Compound  Symmetry  System  Theory  Remark  Result
added Na atom in a-Ta$_{3}$N$_{5}$  -  q = +1 e, averaged over the simulation cells  r²SCAN  not checked against measurements; a learned potential made the glass  E$_{m}$ for migration 10 Å away from the lowest-energy site 3.89 eV
oxygen vacancy (V_O) close to the interface between amorphous SiO$_{2}$ and amorphous InGaZnO$_{4}$  -  0.1 Å deep in the a-SiO$_{2}$ layer measured from interface 2, bonded to 2 In and 1 Si  TASK  one site in one model; a nearby site is lower; a lower state of another sort isn't counted; the same calculation in HSE06 missed its lab check  trap energy E$_{T}$ − E$_{V}$ for the +2/0 transition, with respect to the a-InGaZnO$_{4}$ valence band 1.02 eV
loss of neutral OH on electron ionization of gas-phase V(OH) to leave V⁺ and 2 free electrons  -  -  B2GP-PLYP-D3(BJ)//ωB97X-D3(BJ)  not checked against measurements  thermochemical threshold at 0 K 10.93 eV
Sn$_{5}$Rh$_{6}$B$_{2}$  P$\bar{6}$2m, hexagonal  geometry optimized at the r²SCAN level  HSE06 + Boltzmann transport with a constant mean free path  not checked against measurements  transverse orbital magnetoresistance Δρ/ρ at Bλ = 100 T nm (averaged over three axes) 3.6 %; transverse orbital magnetoresistance Δρ/ρ at Bλ = 1000 T nm (averaged over three axes) 82 %; orbital magnetoresistance with field parallel to current (average of three axes, B times mean free path = 100 T nm) 2.0 %; orbital magnetoresistance with field parallel to current (average of three axes, B times mean free path = 1000 T nm) 20 %
4H-SiC  P63mc  B on Si's site next to Cl on C's site, 4H polytype, charge +2, Cs symmetry  RPBE at r²SCAN's lattice  -  average distance between the defect B atom and 3 neighboring C atoms 1.641 angstrom
rearranged form of bare C54-TiSi2(001), after adsorbing 11.5 Cl per nm²  -  removal of one surface atom as TiCl3(g), 1.57 nm² surface cell  RPBE//r²SCAN+rVV10  not checked against measurements; a rebuilt layer, which a real surface needn't reach; an upper bound  lowest-energy removal cost among the sites examined, any ligands taken off the surface 1.05 eV
H* + Nb(CH$_{3}$)$_{3}$Cl$_{2}$* → HCl* + Nb(CH$_{3}$)$_{3}$Cl* on Si-terminated NbSi$_{2}$(10$\bar{1}$2)  -  -  r²SCAN+rVV10//rev-vdW-DF2  the same calculation in rev-vdW-DF2 missed its lab check; a lower path, on which other bonds change too, may exist  activation energy E$_{a}$ (reference: reactants adsorbed separately) 1.89 eV
free-standing (112)-oriented anatase TiO$_{2}$ film (I41/amd, 4 cation layers thick)  -  clean surface  r²SCAN on r²SCAN+rVV10 geometries  not checked against measurements  γ$_{surf}$ (mean of both faces) 0.98 J/m2; abs. face-to-face vacuum-level offset 0.00 eV